gas-phase dissociative electron attachment e⁻ + 4-MeOC6H4NH2 → C6H6NO (SMILES Nc1ccc([O])cc1) + CH3⁻, parent molecule: 4-methoxyaniline; B2GP-PLYP-D3(BJ)//ωB97X-D3(BJ) (remark: not checked against measurements; spin-contaminated); thermochemical threshold energy at 0 K: 2.52 eV
Al(NH₂)₂ + H⁺ + 2e⁻ channel in the electron ionization of gas-phase AlH(NH₂)₂; B2GP-PLYP-D3(BJ)//ωB97X-D3(BJ) (remark: not checked against measurements); thermochemical threshold energy at 0 K: 17.22 eV
pseudomorphic GaP on Si(001), Si atom (bonded to 4 Si at 2.35 to 2.36 Å; 2.7 Å into the Si from the interface) in a stack; PBEsol ΔSCF on HSE06 geometries (remark: atoms' shifts narrowly missed their lab check; one small model of the interface; the frozen core made Si's shifts 12% too large in test molecules); core-level Si 2p binding-energy shift (relative to the mean line inside the Si): 0.07 eV; initial-state part of the Si 2p shift (relative to the mean line inside the Si): 0.06 eV; final-state (screening) part of the Si 2p shift (relative to the mean line inside the Si): 0.01 eV
Si₀.₅Ge₀.₅(100)(2×1)-H with all dimer atoms singly H-terminated, reaction Si-H* + SiH(NMe2)3 → Si-SiH(NMe2)2* + HNMe2 (ligand exchange on a hydrogen-ended surface), 1.22 nm² simulation cell; HSE06-D3(BJ)//r²SCAN+rVV10 (remark: not checked against measurements; one random arrangement of the alloy); adsorption energy before reaction (negative if bound): -0.71 eV; reaction energy (from the separated reactants to the separated products): -0.15 eV; reaction energy (from the separated reactants to the adsorbed products, before desorption): 0.04 eV
the reaction Si2H6* → SiH3SiH2* + H* on Ru(0001) precovered with 5.9 O per nm², 1.02 nm² cell; r²SCAN+rVV10//rev-vdW-DF2 (remark: the same calculation in rev-vdW-DF2 missed its lab check on clean surfaces' barriers); energy of the transition state relative to the gas-phase reactant: -4.56 eV
gas-phase reaction NiCl2 → NiCl + Cl; CCSD(T)//PBE0-D3(BJ) (remark: the program warned about an electronic state; a large T1 diagnostic); reaction enthalpy at 298 K: 370.2 kJ/mol
polar o-phase (Pca21) Hf₀.₅Zr₀.₅O₂ (101) film with 8 layers of metal ions and vacuum on both sides, polarized along c, alternating planes of hafnium and zirconium, 1 oxygen per 37 Å² of each face exchanged one-to-one for NH; r²SCAN+rVV10 (remark: not checked against measurements); energy of the crystal that it was cut from relative to the bulk monoclinic (P21/c) phase: 38.7 meV per cation
reaction Ti(N(CH3)2)3(Cp)* → Ti(cyclo[CCHCHCHCH])(N(CH3)2)3* + H* on N/Ti-terminated TiN(100); optB88-vdW//rev-vdW-DF2 (remark: the same calculation in rev-vdW-DF2 missed its lab check); activation barrier from the adsorbed reactant: 0.78 eV; energy of the transition state relative to the gas-phase reactant: -0.36 eV
amorphous InGaZnO4, O atom (bonded to 3 In and 1 Zn at 1.91 to 2.29 Å), defect-free, quenched sample 6; DFT (r2SCAN) (remark: such values missed their lab check; a learned potential made the glass); quadrupole coupling C_Q of ¹⁷O: -1.97 MHz; field-gradient asymmetry η: 0.28
Lu₂Cu₂In (P4/mbm), r2SCAN-relaxed structure; LAK + Boltzmann transport with a constant relaxation time (remark: the same calculation in r2SCAN missed its lab check on Hall coefficients for a constant mean free path; so anisotropic that a polycrystal's value can lie far from the mean); ordinary weak-field Hall coefficient at 295 K (negative if electron-like) (field along a): 2.66 ×10⁻¹⁰ m³/C; ordinary weak-field Hall coefficient at 295 K (negative if electron-like) (field along c): 2.53 ×10⁻¹⁰ m³/C; ordinary weak-field Hall coefficient at 295 K (negative if electron-like) (averaged over directions): 2.61 ×10⁻¹⁰ m³/C
amorphous Al₂O₃ surface with an OH density of 7.2 nm⁻², GaCl3 adsorbed, 1.11 nm² surface unit cell, gas-phase pressure of 10 Pa; transition-state theory on optB88-vdW//r²SCAN+rVV10 (remark: not checked against measurements; includes a surface proton's move; one patch of a glass that a learned potential made; the slab has a lower form); log10 of the equilibrium fractional coverage by the intact molecule, ignoring reactions (250 °C): 0.0
clean tungsten (110) surface, MoF6 adsorbed on a full inhibitor layer of acetylacetone (enol) (bound by Hacac → C5H7O2* + ½ H2; 2.7 per nm²), 1.48 nm² surface unit cell, gas-phase pressure of 10 Pa; transition-state theory on rev-vdW-DF2//r²SCAN+rVV10 (remark: not checked against measurements; each molecule is taken to wait as the bound ion; it binds more strongly between the inhibitors; the adsorbed precursor is ionized, so this holds only at about one per cell; with estimated vibrations); log10 of the equilibrium fractional coverage by the intact molecule, ignoring reactions (400 °C): -3.8
gas-phase dissociation MoCp2Me → MoCp2 + CH3; ωB97M-V//ωB97X-D3(BJ) (remark: not checked against measurements); bond dissociation energy at 0 K: 1.80 eV
the reaction MoCl4* → MoCl3* + Cl* on Mo(110) precovered with 6.2 O per nm², 1.12 nm² cell; harmonic transition-state theory on optB88-vdW//rev-vdW-DF2 (remark: the same calculation in rev-vdW-DF2 missed its lab check on clean surfaces' barriers; the layer rearranges into a higher form than its reference, and a lower one may exist; may be too fast, as any rise to the separated fragments isn't counted); log10 of the reaction probability per collision from the gas (300 °C, if the layer doesn't block it): 0.0
amorphous SiO2 with 4.1 OH per nm², reaction [C4H10O2Si]H* + Hf(NMe2)4 → [C4H10O2Si]Hf(NMe2)3* + HNMe2 (Hf(NMe2)4 = tetrakis(dimethylamido)hafnium) at a full inhibitor layer of butyltrihydroxysilane (bound by Si(nBu)(OH)3 + H* → SiC4H11O2* + H2O; 2.8 per nm²), 1.45 nm² cell, gas at 10 Pa; transition-state theory on r²SCAN+rVV10 (remark: not checked against measurements; an upper limit; one patch of a glass that a learned potential made; the slab has a lower form; with estimated vibrations); log10 of the net rate per site in s⁻¹, ignoring competing reactions (150 °C): 4.1; log10 of the net rate per site in s⁻¹, ignoring competing reactions (250 °C): 4.1; log10 of the net rate per site in s⁻¹, ignoring competing reactions (350 °C): 4.0
wurtzite GaN (P63mc), Ga on N's site, charge 0, spin 1, about C3v symmetry, nucleus: Ga with 4 N at 1.93 to 1.96 Å, 4.98 Å from the atom with the most spin, mean of 6 alike; PBEsol on HSE06 geometries; quadrupole coupling eQVzz/h of ⁶⁹Ga: -5.60 MHz; net spin on the atom (in its Voronoi cell): 0.010 electrons
gas-phase reaction WF₆ + H₂O₂ → W(OOH)F₅ + HF; ωB97M-V//ωB97X-D3(BJ) (remark: this method missed its lab check on activation energies); activation enthalpy at 298 K (from separated reactants, singlet path): 75.5 kJ/mol
non-crystalline Ga-Zn oxide of metal composition Ga:Zn = 2:1, Ga atom (neighbours O at 1.83, 1.86 and 1.87 Å; nearest metal Zn at 2.64 Å; 4.53 Å from the defect) with the most spin in its sphere at an O vacancy holding one H (charge 0; as H on metal; the missing O was bonded to 2 Ga and 1 Zn; nearest metals Ga at 1.9 Å, Ga at 2.0 Å, Zn at 2.1 Å, Ga at 2.6 Å and Zn at 3.1 Å); HSE06 on r²SCAN geometries (remark: not checked against measurements; a learned potential made the glass; this method's Ga and In couplings were 30 to 70% too small in two measured radicals; the isotropic part lacks core polarization; this form is never the stable one in HSE06); isotropic ⁶⁹Ga hyperfine coupling: 2269 MHz; principal ⁶⁹Ga hyperfine value (smallest in size): 2193 MHz; principal ⁶⁹Ga hyperfine value (middle in size): 2195 MHz; principal ⁶⁹Ga hyperfine value (largest in size): 2419 MHz
non-crystalline In–Ga–Zn oxide with [In]:[Ga]:[Zn] = 1:3:6, Ga atom (bonded to 4 O; 3.83 Å from the defect) at interstitial H (charge -1; as a hydroxyl; nearest metals Zn at 2.4 Å, Zn at 2.4 Å, In at 2.6 Å, Zn at 2.7 Å and Zn at 2.7 Å); LAK on r²SCAN geometries (remark: such values missed their lab check; a learned potential made the glass; metals trap two of the electrons, and in HSE06 such forms are almost never as stable as charge +1); quadrupole coupling C_Q of ⁷¹Ga: 18.3 MHz
V_O in TiN(111)/o-Hf₀.₅Zr₀.₅O₂/TiN(111) with 5.6 excess O/nm², site bound to 2 Hf and 1 Zr in the o-Hf₀.₅Zr₀.₅O₂ layer, 6.2 Å away from the electrode's terminating plane at interface 2, defect density 6.3 × 10¹³ cm⁻²; DFT (r2SCAN) (remark: one site in one model); number of Bader electrons that the electrode gains from the defect: 0.01; shortest distance across the vacancy, Zr-Hf: 3.47 Å
tetragonal polymorph of ZrO₂ (P42/nmc) with 3.12% of its cation sites taken by Gd and 3.12% by Ta, relaxed lattice parameters and positions (zero stress), one Zr₃₀GdTaO₆₄ SQS, no configurational averaging; DFT (PBEsol) (remark: not checked against measurements); shortest edge of the pseudocubic cell: 5.074 Å; middle edge of the pseudocubic cell: 5.079 Å; longest edge of the pseudocubic cell: 5.187 Å
amorphous HfO₂ surface with an OH density of 6.7 nm⁻², reaction O-H* + Hf(NEtMe)4 → O-Hf(NEtMe)3* + HNEtMe (Hf(NEtMe)4 = tetrakis(ethylmethylamido)hafnium) at a full inhibitor layer of butylphosphonic acid (bound by BuPO3H2 + OH* → PC4H10O3* + H2O; 3.3 per nm²), 1.19 nm² surface unit cell, gas-phase pressure of 10 Pa; transition-state theory on r²SCAN+rVV10 (remark: not checked against measurements; a structure isn't fully relaxed; from a constrained structure, not a true saddle; one patch of a glass that a learned potential made; other bonds change too; the final products' energy is unknown; with estimated vibrations); log10 of the net rate per site in s⁻¹, ignoring competing reactions (150 °C): -49.3; log10 of the net rate per site in s⁻¹, ignoring competing reactions (250 °C): -41.3; log10 of the net rate per site in s⁻¹, ignoring competing reactions (350 °C): -35.8
single Mn atom on free-standing ML 1H-MoSe₂ with one empty Se column; RPBE on r²SCAN+rVV10 geometries (remark: the same calculation in r2SCAN+rVV10 missed its lab check; the top is a crossing of two electronic states); energy relative to the free atom (at the transition state for passing through): -0.33 eV; energy relative to an adatom on the pristine sheet (at the transition state for passing through): -0.16 eV
gas-phase dissociative electron attachment e⁻ + IrMeF3 → IrF3 + CH3⁻; PBE0-D3(BJ)//ωB97X-D3(BJ) (remark: not checked against measurements; a ground state's spin is unsure); thermochemical threshold energy at 0 K: 2.27 eV
zinc-blende AlP (F-43m), Sb on Al's site; r²SCAN with HSE06 band edges; zero phonon line (hole capture at charge +1): 1.21 eV; relaxation energy (hole capture at charge +1): 0.31 eV; mean phonon energy (hole capture at charge +1): 41 meV; lower bound on the Huang Rhys factor (hole capture at charge +1): 7.5; classical barrier to nonradiative capture (hole capture at charge +1): 0.66 eV; emission width at 300 K (hole capture at charge +1): 0.33 eV
HfO₂:Pr (Pca2₁, 6.25% cation-site substitution, 1.56% of O sites vacant for charge balance), stress-free, one Hf₃₀Pr₂O₆₃ SQS, monodomain, 1 = long axis, 3 = polarization direction with fluorite as the nonpolar reference; DFT (PBEsol) (remark: not checked against measurements); piezoelectric constant e33: -1.43 C/m²; piezoelectric constant e31: -1.51 C/m²; piezoelectric constant e32: -1.46 C/m²; piezoelectric constant e15: -0.26 C/m²; piezoelectric constant e24: 0.63 C/m²
the gas-phase dissociative ionization e⁻ + WCl3(NH2) → WCl2(NH2) + Cl⁺ + 2 e⁻; PBE0-D3(BJ)//ωB97X-D3(BJ) (remark: not checked against measurements); thermochemical threshold energy at 0 K: 16.73 eV
amorphous In-Ga-Zn oxide (In:Ga:Zn = 2:2:1), In atom (bonded to 6 O at 2.13 to 2.35 Å), defect-free, quenched sample 1; HSE06 on r²SCAN geometries (remark: such values missed their lab check, which had only other elements; a learned potential made the glass); quadrupole coupling C_Q of ¹¹⁵In: 206 MHz
5-layer stack of BN in Ab Bc Ab Ca Ac stacking, stacking listed bottom to top, anions in uppercase; rev-vdW-DF2 with spin-orbit coupling (remark: not checked against measurements); conduction band minimum relative to the vacuum above (at M): -1.912 eV; share of the conduction band minimum on layer 1 from the bottom: 8 %; share of the conduction band minimum on layer 2 from the bottom: 49 %; share of the conduction band minimum on layer 3 from the bottom: 27 %; share of the conduction band minimum on layer 4 from the bottom: 14 %; share of the conduction band minimum on layer 5 from the bottom: 2 %
Si₂Cl₆ on the Si-terminated PtSi(011) surface (axes b < a < c); rev-vdW-DF2; zero-point energy change on adsorption: 0.02 eV; net Bader charge on the adsorbate: -0.06 e; work function change on adsorption (one adsorbate per 1.58 nm²): -0.11 eV; highest harmonic wavenumber of the adsorbate: 590 cm-1
amorphous Si₂N₂O surface terminated with 1.7 NH₂, 3.4 OH and 3.4 NH groups per nm², reaction O-H* + MoCl5 → O-MoCl4* + HCl at a full inhibitor layer of (dimethylamino)trimethylsilane (bound by SiMe3(NMe2) + H* → SiC3H9* + C2H7N; 2.5 per nm²), less one molecule per cell,, 1.18 nm² surface unit cell, gas-phase pressure of 10 Pa; transition-state theory on HSE06-D3(BJ)//r²SCAN+rVV10 (remark: not checked against measurements; an unconfirmed saddle; its edge-sharing tetrahedra may be unusually reactive; its electronic state is in doubt; one patch of a glass that a learned potential made; the slab has a lower form; with estimated vibrations); log10 of the net rate per site in s⁻¹, ignoring competing reactions (250 °C): -0.7; log10 of the net rate per site in s⁻¹, ignoring competing reactions (400 °C): -1.3; log10 of the net rate per site in s⁻¹, ignoring competing reactions (550 °C): -1.6
Pt_3 cluster supported on a MoS₂ monolayer, unreacted on the surface; r²SCAN+rVV10 (remark: this method missed its lab check); energy of the heaped or upright form less the flat-lying form: -0.45 eV